First-principles data

## NbI$_5$ + Si$_2$H$_6$ → Nb(SiH$_3$)I$_4$ + SiH$_3$I (silylation, gas phase)
r2SCAN-D4//ωB97X-D3(BJ) results
remark: not checked against measurements
Δ$_r$H(298 K): 15.1 kJ/mol

## Ge dangling bond (backed by two Ge and one O) with P in place of the Ge near the interface of Al2O3 on Ge(001), 0.8 Å below the upper Al$_2$O$_3$/Ge(001) interface (interface 1), in the Ge
r²SCAN results
remark: one site in one model; not checked against measurements
passivation reaction energy (negative if exothermic) exchanging atoms with black P and Ge (Fermi level at mid-gap of Ge): -0.32 eV

## substitutional P on Si sites at the (101) twin boundary of MnP-type NiSi, solute coverage of one atom per 1.01 nm²
RPBE results
remark: not checked against measurements
E$_{seg}$,min (from a substitutional site in bulk NiSi, negative if bound): -0.19 eV

## pristine TiN(100), reaction HfCp2Cl2 → C10H9Cl2Hf* + H* (by C-H scission, with the H going to the surface's N; HfCp2Cl2 = dichlorobis(cyclopentadienyl)hafnium), lateral cell area: 1.16 nm²
r2SCAN+rVV10 results
r(H–N) for the bond formed, product structure: 1.03 Å